PBE+D3(BJ) run on Ga2TeSe [R3m], at 1 GPa finished: ΔV/V = -3.128 %
GGA-PBEsol run on Ge4TeSe3 [R3m, No. 160], at p = 2 GPa finished: ΔV/V = -3.821 %
GGA-PBEsol run on Cd2AsCl [P3m1], at 3 GPa finished: ΔV/V = -13.30 %
rev-vdW-DF2 run on Ga3Al3N4Sb2 [P3m1, No. 156], at p = 8 GPa finished: ΔV/V = -8.925 %
GGA-PBE run on Bi2TiAlO6 [P4/mmm, No. 123], at p = 9 GPa finished: ΔV/V = -4.447 %
GGA-PBEsol run on Ni3Fe [R-3m, No. 166], at p = 9 GPa finished: ΔV/V = -3.786 %
r²SCAN run on MgAl2CGe [P3m1], at 4.5 GPa finished: ΔV/V = -4.507 %
DFT-LDA run on MgIn2GeO6 [P-6m2, No. 187], at p = 6 GPa finished: ΔV/V = -3.205 %
GGA-PBEsol run on MgCdNF [P3m1, No. 156], at p = 1.5 GPa finished: ΔV/V = -1.811 %
r²SCAN run on hexagonal dicobalt germanide, at p = 5 GPa finished: ΔV/V = -2.073 %
GGA-PBEsol run on 15R-zinc sulfide [R3m, No. 160], at p = 9 GPa finished: ΔV/V = -8.874 %
GGA-PBEsol run on Sn2GeSi [R3m, No. 160], at p = 1 GPa finished: ΔV/V = -1.668 %
GGA-PBEsol run on rhombohedral KNbO3 [R3m], at 6 GPa finished: ΔV/V = -3.716 %
GGA-PBEsol run on Hf2ZrO6 [P-3m1, No. 164], at p = 2.5 GPa finished: ΔV/V = -0.932 %
GGA-PBE run on SrAg2Si2 [I4/mmm], at 2 GPa finished: ΔV/V = -2.587 %
GGA-PBEsol run on CuGaSSe [Cc, No. 9], at p = 2 GPa finished: ΔV/V = -2.363 %
GGA-PBE run on LaHf3Bi5 [P-62m, No. 189], at p = 1.5 GPa finished: ΔV/V = -3.722 %
r²SCAN run on NbRu2IrO8 [Imm2], at 10 GPa finished: ΔV/V = -3.366 %
GGA-PBEsol run on hexagonal close-packed ruthenium, at p = 7.5 GPa finished: ΔV/V = -2.022 %
PBE+D3(BJ) run on BSCCO-2212 (Bi2Sr2CaCu2O8) [I4/mmm, No. 139], at p = 4.5 GPa finished: ΔV/V = -4.447 %
PBE+D3(BJ) run on MoReS4 [P-6m2], at 1.5 GPa finished: ΔV/V = -2.624 %
GGA-PBEsol run on CdHgTe2 [P3m1], at 2 GPa finished: ΔV/V = -4.245 %
GGA-PBEsol run on KLiNb2O6 [R32, No. 155], at p = 4 GPa finished: ΔV/V = -2.872 %
r²SCAN run on Ru4Pt2NiAl7 [P4mm, No. 99], at p = 12 GPa finished: ΔV/V = -4.960 %